DFT results

Task: estimate the r²SCAN molecular dynamics result for the recoil ejection of Si from the surface of α-cristobalite SiO2(101) with 4.9 F per nm², then modified (O replaced by 2 F: 0.6 per nm²) (kick along the outward normal to the Si atom and not to its ligands, which has 2 Si-O and 2 Si-F bonds to the surface or its ligands and lies 1.00 Å below the highest atom, 1.63 nm² cell at 0 K) (remark: not checked against measurements; it's so stretched that it may come apart).
Answer: outward kinetic energy left to the SiF2 once it has escaped (estimated after a recoil of 25.9 eV) 6.21 eV and outward kinetic energy left to the SiF once it has escaped (estimated after a recoil of 32.47 eV) 8.06 eV

Q: What does HSE06 ΔSCF on r²SCAN geometries give for an O atom (neighbours Ga at 1.82 Å (which has 4 O), Ga at 1.88 Å (4 O), In at 2.22 Å (6 O); 1.54 Å from the defect) at an O vacancy with one H 4.4 Å away (charge +1; as H on metal; the missing O was bonded to 2 Ga and 1 Zn; the metals nearest to the vacant site are Ga at 1.8 Å, Ga at 2.0 Å, Zn at 2.7 Å, Zn at 2.9 Å and Zn at 3.2 Å) in amorphous InGaZnO₄ generated with a cooling rate of 3 K/ps (remark: not checked against measurements; a learned potential made the glass; without the cell's charged background, about 0.2 eV higher per unit of positive charge)?
A: The core-level O 1s binding-energy shift (relative to its element's mean in the defect-free film) is 0.62 eV.

Q: What does r²SCAN give for the F(N)-Cd(Ga) complex in wurtzite gallium nitride (No. 186) (ground-state structure at each charge state q) (remark: not checked against measurements)?
A: The relaxation volume (charge +1, Fermi level at the valence band top) is 12.4 Å³, the relaxation volume (charge +1, Fermi level at the conduction band bottom) is 18.1 Å³, the slope of the formation energy with tensile biaxial strain in the (001) plane (charge +1, Fermi level at the valence band top) is -261 meV/%, the slope of the formation energy with tensile strain under uniaxial stress along [100] (charge +1, Fermi level at the valence band top, minimum over orientations) is -99 meV/% and the slope of the formation energy with tensile strain under uniaxial stress along [100] (charge +1, Fermi level at the valence band top, maximum over orientations) is -82 meV/%.

Q: What does r²SCAN give for a Ga atom (bonded to 4 O; 3.65 Å from the defect) at interstitial H (charge -1; as H on metal; nearest metals Ga at 1.6 Å, In at 2.3 Å, Ga at 3.0 Å, In at 3.1 Å and Ga at 3.2 Å) in non-crystalline In-Ga oxide of metal composition In:Ga = 1:5 (remark: such values missed their lab check; a learned potential made the glass; usually not the lowest form at this charge)?
A: The quadrupole coupling C_Q of ⁷¹Ga is -18.2 MHz and the field-gradient asymmetry η is 0.64.